At the optB88-vdW//r²SCAN+rVV10 level, the reaction O-H* + Mo(MeCp)(CO)2(NO) → O-Mo(CO)2(NO)* + MeCpH (Mo(MeCp)(CO)2(NO) = dicarbonyl(methylcyclopentadienyl)(nitrosyl)molybdenum) at a full inhibitor layer of (dimethylamino)trimethylsilane (bound by SiMe3(NMe2) + H* → SiC3H9* + C2H7N; 2.7 per nm²), less one molecule per cell, on amorphous Al2O3 with 7.2 OH per nm² (1.11 nm² cell) (remark: not checked against measurements; one patch of a glass that a learned potential made; the slab has a lower form) shows a reaction energy (from the separated reactants to the adsorbed products) of 0.01 eV and a reaction energy (from the separated reactants to the separated products) of 0.71 eV.

According to DFT (r2SCAN), an oxygen–hydrogen defect pair (O(i)–H(i)) in monoclinic hafnium oxide (O site (3 × Hf, 2.04–2.14 Å), q = +1) (remark: such values missed their lab check, which had only other elements; the frozen core may make Hf's shifts 10 to 20% too large) has an initial-state Hf 4f binding-energy shift from the perfect crystal (one atom 1.7 Å from the defect's centre) of 0.46 eV, an initial-state Hf 4f binding-energy shift from the perfect crystal (one atom 2.2 Å from the defect's centre) of 0.45 eV, an initial-state Hf 4f binding-energy shift from the perfect crystal (one atom 2.4 Å from the defect's centre) of 0.39 eV, an initial-state Hf 4f binding-energy shift from the perfect crystal (one atom 3.5 Å from the defect's centre) of 0.44 eV and an initial-state Hf 4f binding-energy shift from the perfect crystal (one atom 4.1 Å from the defect's centre) of 0.19 eV.

At the CCSD(T)//ωB97X-D3(BJ) level, the gas-phase dissociative ionization e⁻ + allyl → C2H3⁺ + CH2 + 2 e⁻ (parent molecule: allyl radical) (remark: not checked against measurements) shows a thermochemical threshold energy at 0 K of 13.88 eV.

According to LAK on r²SCAN geometries, heavily As-doped Si3Ge (P-4m2) with 1.56% substitution on the Ge sublattice (1.9×10²⁰ cm⁻³) (ordered alloy, periodically repeated neutral dopants, lattice constants fixed at the undoped r2SCAN values, no SOC) (remark: not checked against measurements) has an energy of the conduction valley at 0.33 of the way from Γ to Z relative to the band edge (undoped host) of 0.156 eV and a change on doping in the energy of the conduction valley at 0.33 of the way from Γ to Z relative to the band edge of 0.019 eV.

According to r²SCAN+rVV10, the reaction Zn(Me2amd)2* → Zn vacancy + Zn(Me2amd)2(g) (Me2amd = N,N'-dimethylacetamidinate) at a top Zn atom (originally bonded to 5 F) on ZnF2(110) (surface area of 1.65 nm² per cell) (remark: not checked against measurements; a state may be metastable) has a desorption energy of the etch product of 4.08 eV.

At the r²SCAN+rVV10 + SOC level, Cr interstitial inside the layer of free-standing monolayer 2H-WS2 (remark: the same atoms are lower as another defect; such values missed their lab check) shows a transition level above valence band (+1/0) of -0.06 eV, a transition level below conduction band (+1/0) of 1.77 eV, a transition level relative to the vacuum level (+1/0) of -5.78 eV, a transition level above valence band (0/-1) of 1.51 eV, a transition level below conduction band (0/-1) of 0.20 eV and a transition level relative to the vacuum level (0/-1) of -4.21 eV.

According to optB88-vdW//rev-vdW-DF2, *CH2NH → *CHNH + *H on the Al/Ir-terminated IrAl(110) facet (remark: the same calculation in rev-vdW-DF2 missed its lab check) has an activation barrier from the adsorbed reactant of 0.65 eV and an energy of the transition state relative to the gas-phase reactant of -0.95 eV.

According to DFT (r2SCAN), an In atom (with a share of the trapped electrons; neighbours O at 2.08, 2.09, 2.18 and 2.25 Å; nearest metal In at 3.03 Å; 5.25 Å from the defect) at interstitial H (charge -1; as a hydroxyl; nearest metals In at 2.6 Å, In at 2.6 Å, In at 2.8 Å, In at 2.9 Å and In at 3.0 Å) in amorphous In-Ga-Zn oxide (In:Ga:Zn = 10:1:1) (remark: such values missed their lab check, which had only other elements; a learned potential made the glass; it may ionize in a larger cell; metals trap two of the electrons, and in HSE06 such forms are almost never as stable as charge +1; includes a lasting rearrangement of the glass; the sign means little, as η is near 1) has a quadrupole coupling C_Q of ¹¹⁵In of -106 MHz and a field-gradient asymmetry η of 0.97.

At the PBE0-D3(BJ)//ωB97X-D3(BJ) level, the dipolar dissociation (DD) channel e⁻ + SbOBr2 → O⁻ + [SbBr2]⁺ + e⁻ (gas phase) (remark: not checked against measurements) shows a thermochemical threshold energy at 0 K of 9.63 eV.

According to TASK on r²SCAN geometries, ZnO (P63mc) with Zr on 2.78% of the Zn sites (1.2×10²¹ cm⁻³) (periodic array of neutral dopants, at the undoped r2SCAN lattice, no spin-orbit coupling) (remark: the same calculation in HSE06 missed its lab check) has a calculated change in the band gap on doping (between the host-like band edges) of -0.119 eV.

According to scalar-relativistic r²SCAN, an isolated pair of neutral Rb and Ir atoms (lowest electronic state found, head-on collision, by centre-of-mass energy) (remark: not checked against measurements) has a distance of closest approach (at 300 eV) of 0.944 Å, a distance of closest approach (at 1000 eV) of 0.702 Å and a distance of closest approach (at 3000 eV) of 0.516 Å.

According to DFT (r2SCAN), a Ga atom (bonded to 4 O; 3.58 Å from the defect) at interstitial H (charge -1; as H on metal; nearest metals In at 1.8 Å, Zn at 2.2 Å, Zn at 2.9 Å, Zn at 2.9 Å and Ga at 3.1 Å) in amorphous In-Ga-Zn oxide (In:Ga:Zn = 1:3:2) (remark: not checked against measurements; a learned potential made the glass; usually not the lowest form at this charge; includes a lasting rearrangement of the glass; without the cell's charged background, about 0.2 eV higher per unit of positive charge; with the core hole its sign may differ) has an initial-state Ga 1s binding-energy shift (relative to its element's mean in the defect-free film) of 0.07 eV and an initial-state Ga 1s binding-energy shift (relative to the same atom without the defect) of 0.05 eV.

At the r²SCAN ΔSCF on r²SCAN+rVV10 geometries level, a C atom (in C8H22HfN3; bonded to 2 H, N and C; one of 4 alike) of the adsorbed product of the step O-Hf(NEt2)3* + NH3 → O-Hf(NH2)(NEt2)2* + HNEt2 (earlier: Hf(NEt2)4 binds at O-H and loses NEt2 as HNEt2) on hydroxylated α-cristobalite SiO2(101) (single silanols, 4.9 OH/nm²) (surface concentration Γ = 0.61 nm⁻²) (remark: not checked against measurements; the product may have lower forms) shows a core-level C 1s binding-energy shift (relative to C bonded to 2 H, N and C in gaseous Hf(NEt2)4) of 0.14 eV, an initial-state part of the C 1s shift (relative to C bonded to 2 H, N and C in gaseous Hf(NEt2)4) of 0.47 eV and a final-state (screening) part of the C 1s shift (relative to C bonded to 2 H, N and C in gaseous Hf(NEt2)4) of -0.33 eV.

According to DD-PBE0 on HSE06 geometries, a nitrogen–nitrogen defect pair (N(O)–N(O)) in monoclinic IGZO (P2/m) (Ga and Zn ordered in rows, charge +3, spin 1/2, on the O site with 2 Ga and 2 Zn at a mean 1.99 Å and the O site with 1 Ga and 3 In at a mean 2.15 Å, about Cs symmetry, nucleus: N with 1 N at 1.18 Å and 1 In at 2.35 Å, part of the defect and with the most spin) has an isotropic ¹⁴N hyperfine coupling a of 10.4 MHz, an axial ¹⁴N hyperfine coupling b (A∥ = a + 2b) of 27.5 MHz, a quadrupole coupling eQVzz/h of ¹⁴N of 5.01 MHz and a net spin on the atom (in its Voronoi cell) of 0.505 electrons.

At the PBEsol ΔSCF on r²SCAN+rVV10 geometries level, a surface Si atom (bonded to 2 Si and 4 Ti, and to Sn of the adsorbate; 0.1 Å below the adsorbate-free surface's top heavy atom) beside reacted Sn(NMe2)4 (split into C2H6NSn (on Si and Ti), 2 × C2H6N (on Ti) and C2H6N (on Si)) on clean C54 TiSi2(001) surface (surface concentration Γ = 0.64 nm⁻²) (remark: its lab check passed, but had no case like this; the thin slab distorts; the surface is metastable, as it has a lower form; other products may be lower) shows a core-level Si 2p3/2 binding energy (from the Fermi level, calibrated to one measured line) of 99.26 eV and a core-level Si 2p3/2 binding-energy shift (relative to the substrate's own line) of 0.10 eV.

According to hybrid DFT (HSE06), (Li, Nb)-codoped w-GaN with Li on 8.33% and Nb on 8.33% of cation sites (unstressed, disorder represented by a single Ga40Li4Nb4N48 quasirandom cell) (remark: not checked against measurements) has a lattice constant a of 3.225 Å and a lattice constant c of 5.175 Å.

According to optB88-vdW//r²SCAN+rVV10, tetrakis(dimethylamido)hafnium adsorbed on a full inhibitor layer of acetic acid (bound by AcOH + NH2* → C2H3O2* + NH3; 4.3 per nm²), less one molecule per cell, on amorphous Si3N4 with 4.3 NH2 and 4.3 NH per nm² (1.16 nm² cell) (remark: not checked against measurements; one patch of a glass that a learned potential made; the slab has a lower form) has a molecular adsorption energy (negative if bound) of -1.29 eV.

At the HSE06 on r²SCAN geometries level, an O atom (bonded to 2 In and 2 Zn; 3.14 Å from the defect) at interstitial H (charge -1; as H on metal; nearest metals Zn at 1.6 Å, Zn at 1.9 Å, In at 2.7 Å, Zn at 2.9 Å and Zn at 2.9 Å) in amorphous indium zinc oxide with an atomic In:Zn ratio of 1:3 (remark: such values missed their lab check; a learned potential made the glass; usually not the lowest form at this charge; includes a lasting rearrangement of the glass) shows a quadrupole coupling C_Q of ¹⁷O of 4.50 MHz.

According to ωB97M-V//ωB97X-D3(BJ), gaseous GeF3(PH3) (name: trifluoro(phosphine)germanium) (remark: not checked against measurements) has an adiabatic ionization energy of 7.14 eV.

According to scalar-relativistic r²SCAN, a single gas-phase pair of neutral Br and Mo atoms (ΔE = E_pair − ΣE_atom, lowest electronic state identified) (remark: not checked against measurements) has an interaction energy (2.2 Å apart) of -2.928 eV.

At the harmonic transition-state theory on RPBE//rev-vdW-DF2 level, CCCCC* → CCCC* + C* on Si-terminated CoSi2(111) (remark: the surface itself rearranges; the barrier may be far too high, as the path may not begin at the reactant's lowest pose) shows a log10 of the forward rate constant in s⁻¹ (200 °C) of -4.2, a log10 of the forward rate constant in s⁻¹ (300 °C) of -1.1, a log10 of the forward rate constant in s⁻¹ (400 °C) of 1.0 and a log10 of the backward rate constant in s⁻¹ (300 °C, per site at unit coverages) of 9.6.

At the r²SCAN+rVV10 level, the clean W(110) surface after uptake of 3.5 Cl atoms/nm² (surface area of 0.85 nm² per cell) shows a mean Bader charge before the modification (surface W bonded to 1 Cl of the added atoms) of -0.07 e, a mean Bader charge after the modification (surface W bonded to 1 Cl of the added atoms) of 0.13 e, a mean length of the intact back bonds to W before the modification (surface W bonded to 1 Cl of the added atoms) of 2.717 Å and a mean length of the intact back bonds to W after the modification (surface W bonded to 1 Cl of the added atoms) of 2.729 Å.

According to DFT (PBEsol), a rutile TiO2 supercell (8 formula units) with 5 Hf substituting for Ti (Imm2, one SQS realization at zero stress, a ≤ b in the ideal rutile setting) (remark: not checked against measurements) has a lattice constant a of 4.760 Å, a lattice constant b of 4.760 Å, a lattice constant c of 3.111 Å, a volume per formula unit of 35.23 Å³ and a largest deviation of a cell angle from 90° of 0.8 degrees.

At the r²SCAN + a Boltzmann size-effect model level, B2 BeRh ((111)-oriented single crystal, current direction [10-1], completely diffuse boundary scattering at the surfaces) (remark: not checked against measurements; its bulk resistivity comes from a calculation that missed its lab check) shows a thin-film resistivity at 295 K (5 nm thick) of 11.5 μΩ cm, a thin-film resistivity at 295 K (10 nm thick) of 8.80 μΩ cm and a thin-film resistivity at 295 K (20 nm thick) of 7.33 μΩ cm.